First-principles data

r²SCAN-D4//PBE0-D3(BJ) predicts that the gas-phase reaction Al(CH3CH(CH2)CH3)3 → Al(CH3CH(CH2)CH3)2(CH3) + CH3CHCH2 (remark: the same calculation in ωB97M-V missed its lab check on main-group barriers) has an enthalpy of activation at 298 K for a single step of 129.9 kJ/mol.

r²SCAN-D4//ωB97X-D3(BJ) predicts that the protonolysis reaction B(CH3)3(g) + HCOOH(g) → B(CH3)2(OCHO)(g) + CH4(g) (remark: the same calculation in ωB97M-V missed its lab check on activation energies) has an enthalpic barrier at 298 K from infinitely separated reactants along the singlet reaction path of 16.8 kJ/mol.

ωB97M(2)//PBE0-D3(BJ) gives the gas-phase reaction Ga(tBu)3 + H2O → Ga(tBu)2(OH) + isobutane (remark: not checked against measurements; the barrier from the reactants' complex may be much higher) a HTS − ΣH(separated reactants) at 298 K, one step of 41.3 kJ/mol.

ωB97M-V//PBE0-D3(BJ) predicts that the gas-phase reaction ZnEt2 + NH3 → ZnEt(NH2) + C2H6 (remark: not checked against measurements; the barrier from the reactants' complex may be much higher) has a HTS − ΣH(separated reactants) at 298 K, one step of 107.4 kJ/mol, an apparent Gibbs free energy barrier of the single step at 298 K and 1 bar, relative to infinitely separated reactants of 150 kJ/mol, an apparent Gibbs free energy barrier of the single step at 500 K and 1 bar, relative to infinitely separated reactants of 180 kJ/mol and an apparent Gibbs free energy barrier of the single step at 700 K and 1 bar, relative to infinitely separated reactants of 209 kJ/mol.

PBE0-D3(BJ) predicts that the gas-phase reaction AlH2(iBu) → AlH3 + Me2C=CH2 (remark: the same calculation in ωB97M-V missed its lab check; the saddle lies below the separated products) has a ΔH‡ (298 K), one step of 85.5 kJ/mol and a one-step activation entropy at 298 K and 1 bar of -17 J/(mol K).

r²SCAN-D4//ωB97X-D3(BJ) predicts that the gas-phase oxidative addition NbCp(CO)3 + Si2H6 → Nb(SiH3)2Cp(CO)3 (remark: the same calculation in ωB97M-V missed its lab check on activation energies) has an enthalpic barrier at 298 K from infinitely separated reactants along the singlet reaction path of -24.7 kJ/mol.

CCSD(T)//PBE0-D3(BJ) gives the gas-phase reaction CH3CH2OH → C2H4 + H2O (remark: the same calculation in ωB97M-V missed its lab check on main-group barriers) an enthalpy of activation at 298 K for a single step of 274.5 kJ/mol.

PW6B95-D3(BJ)//ωB97X-D3(BJ) gives the gas-phase ligand-exchange reaction WOCl4 + SiH(CH3)3 → WH(O)Cl3 + SiCl(CH3)3 (remark: not checked against measurements) an enthalpic barrier at 298 K from infinitely separated reactants along the singlet reaction path of 43.3 kJ/mol.

PBE0-D3(BJ)//ωB97X-D3(BJ) gives the gas-phase silylation reaction WCl5 + Si2H6 → W(SiH3)Cl4 + SiH3Cl (remark: not checked against measurements; strong spin-orbit coupling is left out) an enthalpy barrier at 298 K with respect to the free reactants on the doublet potential energy surface of 93.1 kJ/mol.

PBE0-D3(BJ)//ωB97X-D3(BJ) predicts that the gas-phase reaction Si(CH3)3(N(CH3)2) + Si(NH2)4 → Si(CH3)3(NHSi(NH2)3) + HN(CH3)2 (second reactant: a molecular model of an amino group; surface modeled: silicon nitride) (remark: not checked against measurements) has an enthalpic barrier at 298 K from infinitely separated reactants along the singlet reaction path of 117.3 kJ/mol.

PBE0-D3(BJ)//ωB97X-D3(BJ) predicts that the gas-phase reaction MoO2Br2 + SiH3OH → MoO(OSiH3)(OH)Br2 (second reactant: a molecular model of a lone silanol, in its smallest model; surface modeled: silica) (remark: not checked against measurements) has an enthalpic barrier at 298 K from infinitely separated reactants along the singlet reaction path of 55.1 kJ/mol.

CCSD(T)//PBE0-D3(BJ) gives the gas-phase reaction BH2Br → BH + HBr (remark: not checked against measurements; the saddle lies below the separated products) a ΔH‡ (298 K), one step of 408.0 kJ/mol.